[r²SCAN] RhSi (Pnma), Pd migration by the vacancy mechanism, on Rh's site, paired with a vacancy of Rh, axes b < a < c (remark: not checked against measurements): impurity–vacancy binding energy (positive if attractive) = 0.14 eV
[RPBE on r2SCAN geometries] Pd₂Si (P6̄2m, hexagonal), niobium diffusion via vacancies, substitutional on the Pd site, paired with V_Pd (remark: not checked against measurements): impurity–vacancy binding energy (positive if attractive) = 0.09 eV
[RPBE on r2SCAN geometries] TiN (Fm3̄m, cubic), osmium diffusion via vacancies, substitutional on the N site, paired with V_N (remark: not checked against measurements): impurity–vacancy binding energy (positive if attractive) = 0.18 eV
[PBEsol on r2SCAN geometries] Ta₂AlC (P6₃/mmc, hexagonal), bismuth diffusion via vacancies, substitutional on the Al site, paired with V_Al (remark: not checked against measurements; may not be converged with the cell's size): impurity–vacancy binding energy (positive if attractive) = 0.53 eV
[r²SCAN] NiAl (Pm-3m), Sc migration by the vacancy mechanism, on Ni's site, paired with a vacancy of Ni (remark: not checked against measurements): impurity–vacancy binding energy (positive if attractive) = 0.21 eV
[r²SCAN] TaC (Fm3̄m, cubic), hafnium diffusion via vacancies, substitutional on the Ta site, paired with V_Ta (remark: not checked against measurements): impurity–vacancy binding energy (positive if attractive) = -0.03 eV
[r²SCAN] TiAl₃ (I4/mmm, tetragonal), ruthenium diffusion via vacancies, initial configuration Ru on Al site plus V(Al), ground-state pair has Ru shifted to the Ti site (remark: not checked against measurements; the host rearranges differently round the pair and the lone vacancy): impurity–vacancy binding energy (positive if attractive) = 0.92 eV
[PBEsol on r2SCAN geometries] ZrB₂ (P6/mmm, hexagonal), iridium diffusion via vacancies, substitutional on the Zr site, paired with V_Zr (remark: not checked against measurements; may not be converged with the cell's size): impurity–vacancy binding energy (positive if attractive) = 0.76 eV
[RPBE on r2SCAN geometries] ZrC (Fm3̄m, cubic), rhodium diffusion via vacancies, substitutional on the C site, paired with V_C (remark: not checked against measurements): impurity–vacancy binding energy (positive if attractive) = 0.30 eV
[optB86b-vdW on r2SCAN geometries] IrAl (Pm3̄m, cubic), hafnium diffusion via vacancies, initial configuration Hf on Ir site plus V(Ir), ground-state pair has Hf shifted to the Al site (remark: not checked against measurements; may not be converged with the cell's size; the host rearranges differently round the pair and the lone vacancy): impurity–vacancy binding energy (positive if attractive) = 0.36 eV
[PBEsol on r2SCAN geometries] CoSi₂ (Fm3̄m, cubic), potassium diffusion via vacancies, substitutional on the Si site, paired with V_Si (remark: not checked against measurements; the host rearranges differently round the pair and the lone vacancy): impurity–vacancy binding energy (positive if attractive) = 3.85 eV
[optB86b-vdW on r2SCAN geometries] Ni₂Al₃ (P3̄m1, trigonal), bismuth diffusion via vacancies, initial configuration Bi on Ni site plus V(Ni), ground-state pair has Bi shifted to the Al site (remark: not checked against measurements; the host rearranges differently round the pair and the lone vacancy): impurity–vacancy binding energy (positive if attractive) = 1.99 eV